Simulation summary

| compound | system | functional | remark | E_a from the adsorbed state [eV] |
|---|---|---|---|---|
| amorphous Si3N4 with 4.3 NH2 and 4.3 NH per nm² | reaction [C4H8O]* + Mo(PhEt)2 → [C4H8O]Mo(PhEt)* + PhEt (Mo(PhEt)2 = bis(ethylbenzene)molybdenum) at a full inhibitor layer of butanal (bound by butanal → C4H8O*; 0.9 per nm²), 1.16 nm² cell | rev-vdW-DF2//r2SCAN+rVV10 | not checked against measurements; crowded by its periodic images; from a constrained structure, not a true saddle; its edge-sharing tetrahedra may be unusually reactive; one patch of a glass that a learned potential made; the slab has a lower form | 2.11 |